formula, space group, theory, result
monoclinic K2PbUS4, #10, r2SCAN+rVV10, maximum integrated spin magnetization within an atomic sphere 1.92 Bohr magnetons
monoclinic AgCuScF6, #15, r2SCAN, conduction-band density-of-states effective mass 27 m0; effective DOS Nc (T = 300 K) 3.5e+21 per cm³; energy of the next same-spin conduction band above the lowest conduction band 2.15 eV; effective hole mass 16 m0; mh* (DOS) 14 m0; Nv at room temperature 1.2e+21 per cm³
triclinic FeV(PO4)2F2, #2, r2SCAN+U, "band gap pressure coefficient 2.0 meV/GPa; theoretical band-gap deformation potential dE_g/d ln V -0.11 eV; theoretical logarithmic volume derivative of the minimum direct bandgap -1.34 eV; volume dependence of the magnetic moment, ∂ln m/∂ln V 0.01; K 54.3 GPa"
monoclinic HgTcO4Cl, #12, r2SCAN+rVV10, enthalpy of formation -1.2 eV per atom
hexagonal Hf5ZnSn3, #193, r2SCAN, volume 21 Å3/atom
La3Pd4Al7, C2/m, r2SCAN, distance between the nearest palladium and aluminum atoms 2.51 angstrom; distance between the nearest lanthanum and palladium atoms 2.97 angstrom
monoclinic KHS3, #4, r2SCAN, electric field gradient (EFG) Vzz at potassium nuclei 1.45 ×10²¹ V/m²; asymmetry parameter η of the K EFG tensor 0.69; unsigned quadrupole coupling constant (QCC) of K 2.11 MHz; highest-frequency K NQR line 1.14 MHz; electric field gradient (EFG) Vzz at hydrogen nuclei 1.14 ×10²¹ V/m²; asymmetry parameter η of the H EFG tensor 0.19
monoclinic Y3Zn2In2, #12, r2SCAN, enthalpy of formation -0.5 eV per atom
triclinic Ga27As25N2, #1, r2SCAN, E_hull 58 meV/atom; cohesive energy of the solid 3.34 eV per atom; mass density 5.37 g/cm³
hexagonal Sr2PdAuSb2, #187, r2SCAN+rVV10, bare plasma frequency ωpl 3.55 eV; rms band velocity at the Fermi level 7.93 ×10⁵ m/s; ρ0λ product 31.9 ×10⁻¹⁶ Ω m²; min. plasma freq. 0.22 eV; largest intraband plasma frequency 4.34 eV; resistivity–mean free path product along the best axis 21.4 ×10⁻¹⁶ Ω m²
Tl4Y3US8, R-3m, r2SCAN+rVV10, mean net atomic charge of Tl from Bader analysis 0.60 e; mean net atomic charge of Y from Bader analysis 2.01 e; mean net atomic charge of U from Bader analysis 1.95 e; mean net atomic charge of S from Bader analysis -1.30 e
orthorhombic Y2RhIrAl4, #38, r2SCAN, unscreened intraband plasma energy 4.01 eV; lowest unscreened intraband plasma energy over electric-field directions 3.43 eV; lowest plasmon frequency 15.70 eV; LSPR quality factor −ε′/ε″ (λ = 633 nm) 0.20; absorptance averaged over the solar spectrum in the opaque limit 43 %; VLT (10 nm film) 31 %
monoclinic Sc2Nb3Ge4, #14, r2SCAN, mean net atomic charge of Sc from Bader analysis 1.51 e; mean net atomic charge of Nb from Bader analysis 0.77 e; mean net atomic charge of Ge from Bader analysis -1.33 e
orthorhombic BaYAgTe2S, #63, r2SCAN+rVV10, electric field gradient (EFG) Vzz at yttrium nuclei 1.25 ×10²¹ V/m²; asymmetry parameter η of the Y EFG tensor 0.93; electric field gradient (EFG) Vzz at tellurium nuclei 11.6 ×10²¹ V/m²; asymmetry parameter η of the Te EFG tensor 0.12; electric field gradient (EFG) Vzz at sulfur nuclei 4.17 ×10²¹ V/m²; asymmetry parameter η of the S EFG tensor 0.52
tetragonal TaVO4, #109, r2SCAN+U, me* (∥ ab) 3.0 m0; me* along c 10 m0
orthopyroxene MgGeO3, -, r2SCAN, 44 component of the elastic stiffness tensor in Voigt notation 70.8 GPa; 55 component of the elastic stiffness tensor in Voigt notation 70.0 GPa; 66 component of the elastic stiffness tensor in Voigt notation 60.8 GPa